{"formula": "W54O", "sg": "P-4m2", "case": "NM calculation", "xc": "r2SCAN", "density ρ [g/cc]": 19.02, "atomization energy per atom [eV per atom]": 7.86, "electronic density of states at the Fermi level N(EF) [per eV per atom]": 0.407}